{"formula": "surface reaction RhO(acac)(ads) → Rh(acac)(ads) + O(ads) on Rh(111)", "case": "acac: acetylacetonate", "xc": "RPBE//rev-vdW-DF2", "remark": "this method puts whole depositions too far uphill", "energy change of the surface reaction, each species adsorbed on its own [eV]": 0.20}